First-principles data

With r²SCAN, we obtain for LaAg10Al2 (Fmmm) a lanthanum 5d density of states at the Fermi energy per eV per lanthanum atom of 1.34, a lanthanum 4f density of states at the Fermi energy per eV per lanthanum atom of 0.098, a silver 4d density of states at the Fermi energy per eV per silver atom of 0.057 and an aluminum 3p density of states at the Fermi energy per eV per aluminum atom of 0.47.
Calculations on NbRh4Pt4 (I4/mmm, tetragonal) with r²SCAN yield a volume per atom of 14.7 Å³ per atom.
With r²SCAN, we obtain for Ni7SbP2 (I4/mmm, tetragonal) a worst-axis resistivity scaling figure of merit ρ_0 × λ of 28.4 ×10⁻¹⁶ Ω m².
Calculations on Mg3Ni2Si4 (C2/m, monoclinic) with r²SCAN yield an ε′(633 nm) of 3.3 and an imaginary relative permittivity (2nk) at 633 nm of 16.